| crystal | symmetry | system | theory | result |
|---|---|---|---|---|
| ordered TiPtSn$_{0.5}$Ge$_{0.5}$ | Pm, No. 6 | - | r²SCAN | electron effective mass m* 0.78 m_e |
| VMnRuGa | F$\bar{4}$3m, No. 216 | - | r²SCAN | gallium 4s occupation number per atom 1.2; E$_{F}$-referenced center of mass of the occupied Ga 4s partial DOS -7.99 eV; gallium 4p occupation number per atom 2.6; E$_{F}$-referenced center of mass of the occupied Ga 4p partial DOS -3.94 eV |
| SrLa$_{4}$Al$_{4}$TiO$_{15}$ | Pmma, No. 51 | - | r²SCAN | mean Bader atomic volume of strontium 15.1 Å3; mean Bader atomic volume of lanthanum 16.7 Å3; mean Bader atomic volume of aluminum 3.1 Å3; mean Bader atomic volume of titanium 6.5 Å3; mean Bader atomic volume of oxygen 11.8 Å3 |
| Y$_{2}$ZnSnGe | Pmmn, No. 59 | - | r²SCAN | density of states at the Fermi level with spin-orbit coupling 0.25 per eV per atom |
| Ti$_{5}$AuZn$_{6}$ | Immm, No. 71 | - | r²SCAN | ⟨q$_{Bader}$⟩(Ti) 1.01 e; ⟨q$_{Bader}$⟩(Au) -1.12 e; ⟨q$_{Bader}$⟩(Zn) -0.66 e |
| ScZrAl2 | Amm2 | - | r²SCAN | cell volume per atom 20 Å^3/atom |
| Mg$_{2}$IrP | Amm2, No. 38 | - | r²SCAN | Ir 5d projected DOS at the Fermi level (states/eV per Ir atom) 0.51; P 3p projected DOS at the Fermi level (states/eV per P atom) 0.59 |
| HoAl | Pbcm | - | r²SCAN | cell volume per atom 23 Å^3/atom |
| BaNi$_{3}$Sb$_{2}$ | C2/m, No. 12 | - | r²SCAN | formation energy from the elements -0.4 eV atom⁻¹ |
| Sr2NiSbN | P4/mmm | - | r²SCAN | absolute value of eQV_zz/h at the nickel nucleus 5.29 MHz; highest Ni NQR frequency 2.64 MHz; EFG tensor eigenvalue V$_{zz}$ for Sb 37.0 ×10²¹ V/m²; antimony electric field gradient (EFG) asymmetry parameter 0.00; absolute value of eQV_zz/h at the antimony nucleus 486 MHz; highest Sb NQR frequency 146 MHz |
| CsPbCdCl$_{5}$ | C2/c, No. 15 | - | r2SCAN+rVV10 | distance to the convex hull 95 meV/atom; atomisation energy per atom 3.09 eV atom⁻¹; theoretical density 3.81 g cm⁻³; ΔH$_{f}$ (incl. SOC) -1.579 eV atom⁻¹ |
| VWMo$_{14}$ | Cmmm, No. 65 | - | r²SCAN | reflectivity at 450 nm 59 %; reflectivity at 550 nm 58 %; reflectivity at 633 nm 61 %; reflectivity at 650 nm 61 % |
| ordered La$_{3}$SbTe$_{0.5}$Se$_{1.5}$ | C2/m, No. 12 | - | r2SCAN+rVV10 | elastic tensor component C$_{44}$ 70.8 GPa; elastic tensor component C$_{55}$ 28.3 GPa; elastic tensor component C$_{66}$ 23.8 GPa; elastic tensor component C$_{15}$ 21.8 GPa; elastic tensor component C$_{25}$ -11.9 GPa; elastic tensor component C$_{35}$ -9.7 GPa |
| TiRuOsGe | F$\bar{4}$3m, No. 216 | 99Ru Mössbauer spectrum | r²SCAN | Ru isomer shift δ (vs. Ru metal) -0.50 mm/s; Mössbauer quadrupole coupling of ruthenium 0.00 mm/s |
| Mg5GaAl2 | Cmcm | - | r²SCAN | imaginary part of the dielectric constant due to interband transitions at 0.5 eV 218; imaginary part of the dielectric constant due to interband transitions at 0.75 eV 134; imaginary part of the dielectric constant due to interband transitions at 1 eV 78; imaginary part of the dielectric constant due to interband transitions at 1.25 eV 43; imaginary part of the dielectric constant due to interband transitions at 1.5 eV 28; imaginary part of the dielectric constant due to interband transitions at 2 eV 16 |
| SrPtGeO$_{6}$ | P$\bar{3}$1c, No. 163 | - | HSE06 | calculated band gap E$_{g}$ 0.5 eV |
| RbV$_{4}$Cl$_{11}$ | Pmma, No. 51 | - | r2SCAN+U+rVV10 | mean Bader atomic volume of rubidium 28.8 Å3; mean Bader atomic volume of vanadium 10.0 Å3; mean Bader atomic volume of chlorine 27.8 Å3 |
| C5H2N2O6U | C2/c | - | r2SCAN+rVV10 | oxygen 2p occupation number per atom 4.5; DOS-weighted average of E − E$_{VBM}$ over occupied O 2p states -2.86 eV; nitrogen 2p occupation number per atom 3.6; DOS-weighted average of E − E$_{VBM}$ over occupied N 2p states -4.71 eV; hydrogen 1s occupation number per atom 0.6; DOS-weighted average of E − E$_{VBM}$ over occupied H 1s states -7.05 eV |
| Sr2ScPd7P3 | I-4m2 | - | r²SCAN | N(E$_{F}$) 0.35 per eV per atom |
| CaHfAu4 | P4/mmm | - | r²SCAN | unscreened Drude plasma energy 3.95 eV; smallest eigenvalue of the unscreened plasma frequency tensor 3.07 eV; lowest plasmon frequency 10.52 eV; Q$_{LSP}$ (−ε′/ε″) at 633 nm 0.12; absorptance averaged over the solar spectrum in the opaque limit 48 %; light transmittance τ$_{v}$ of a 10 nm layer 37 % |
| Lu$_{2}$GeBr$_{2}$ | R$\bar{3}$m, No. 166 | - | r²SCAN | r2SCAN band gap without spin-orbit coupling 0.32 eV |
| Y3Au2Ga7 | Cmmm | - | r²SCAN | ⟨q$_{Bader}$⟩(Y) 1.66 e; ⟨q$_{Bader}$⟩(Au) -1.46 e; ⟨q$_{Bader}$⟩(Ga) -0.29 e |
| Nb2Mn21C6 | Fm-3m | - | r²SCAN | N(E$_{F}$) 0.59 per eV per atom |
| CaYbZn$_{4}$ | Imm2, No. 44 | - | r²SCAN | imaginary part of the dielectric constant due to interband transitions at 3 eV 7.3; imaginary part of the dielectric constant due to interband transitions at 5 eV 4.7 |